Calculated properties

formula	space group	system	method	remark	result
tetragonal Tl2CdZnF6	P4/mmm	P = 8 GPa	PBEsol	-	lowest zone-centre optic mode frequency (negative when imaginary) -66.66 cm-1; average electronic part of the relative permittivity 3.549; mean long-wavelength refractive index 1.884; birefringence Δn (n_e − n_o) 0.005
rhombohedral Mg2Hg2S3Se	R3m	-	HSE06	-	lowest zone-centre optic mode frequency (negative when imaginary) 22.72 cm-1
tetragonal Sc2IrPd	P4/mmm	-	MACE-MPA-0 (machine-learned potential)	-	lowest zone-centre optic mode frequency (negative when imaginary) 88.53 cm-1
Ta4SnC2As	P-6m2	-	MACE-MPA-0 (machine-learned potential)	-	lowest zone-centre optic mode frequency (negative when imaginary) 52.54 cm-1
cubic TiMnRhSi	F-43m	-	HISS	-	lowest zone-centre optic mode frequency (negative when imaginary) 285.1 cm-1
double perovskite Sr2AlTaO6	-	+3% (110) biaxial strain, out-of-plane dimension fixed	r2SCAN	-	lowest zone-centre optic mode frequency (negative when imaginary) 52.86 cm-1; average electronic part of the relative permittivity 4.009; mean long-wavelength refractive index 2.002
tetragonal MgC2	P42/mnm	+0.5% isotropic strain within the (001) plane	PBEsol	-	lowest zone-centre optic mode frequency (negative when imaginary) -100.7 cm-1; average electronic part of the relative permittivity 4.247; mean long-wavelength refractive index 2.061; birefringence Δn (n_e − n_o) -0.172
trigonal Co3Ag2Ru3	P3m1	-	PBEsol	not the ground state	lowest zone-centre optic mode frequency (negative when imaginary) 41.37 cm-1
Ge5Si3	R3m	+2.4% uniaxial strain along [11-20], other dimensions held	HSE06	-	lowest zone-centre optic mode frequency (negative when imaginary) 63.06 cm-1
Mg2ZnPb3Se3Te3	Cm	on the lattice of Mg2ZnCd3Se3Te3	PBEsol	-	lowest zone-centre optic mode frequency (negative when imaginary) 32.06 cm-1
chalcopyrite ZnSnN2	-	-1% isotropic strain within the (001) plane	r2SCAN	-	lowest zone-centre optic mode frequency (negative when imaginary) 139.4 cm-1
Ti3Ta2NbCu3Ru3	Cmm2	-	r2SCAN	-	lowest zone-centre optic mode frequency (negative when imaginary) 63.74 cm-1
tetragonal Rh2PdGa	I4/mmm	-	PET-MAD-S 1.6 (machine-learned potential)	-	lowest zone-centre optic mode frequency (negative when imaginary) 140.3 cm-1
tetragonal TaVIr2	I-4m2	with the lattice vectors of TaCoIr2	HSE06	-	lowest zone-centre optic mode frequency (negative when imaginary) 138.1 cm-1
CuTlSSe	I212121	-	r2SCAN	-	lowest zone-centre optic mode frequency (negative when imaginary) 49.31 cm-1
rhombohedral Pt4Ag	R-3m	-	PBEsol	-	lowest zone-centre optic mode frequency (negative when imaginary) 35.75 cm-1
tetragonal CaLa2GeO	P4/mmm	-	PBEsol	-	lowest zone-centre optic mode frequency (negative when imaginary) 82.30 cm-1
hexagonal ScHf3Zr2	P-62m	-	MACE-MPA-0 (machine-learned potential)	-	lowest zone-centre optic mode frequency (negative when imaginary) 78.61 cm-1
trigonal CaLaAuCu	P3m1	-	PET-OMat-S (machine-learned potential)	-	lowest zone-centre optic mode frequency (negative when imaginary) 55.20 cm-1
LuScCu2O2Se2	P4mm	-	MACE-MPA-0 (machine-learned potential)	-	lowest zone-centre optic mode frequency (negative when imaginary) 16.95 cm-1
tetragonal Sr2MgZn	P4/mmm	sheared by +1.12% between the [100] and [001] axes	PBEsol	-	lowest zone-centre optic mode frequency (negative when imaginary) 79.74 cm-1
tetragonal Ta2W2Nb	I4mm	-	HSE06	-	lowest zone-centre optic mode frequency (negative when imaginary) 63.73 cm-1
tetragonal AgSc2AsSe2	I-4m2	-	PET-OMat-S (machine-learned potential)	-	lowest zone-centre optic mode frequency (negative when imaginary) 26.32 cm-1
trigonal MgCdHg4Te6	P3m1	+1% isotropic strain within the (0001) plane	r2SCAN	-	lowest zone-centre optic mode frequency (negative when imaginary) 15.04 cm-1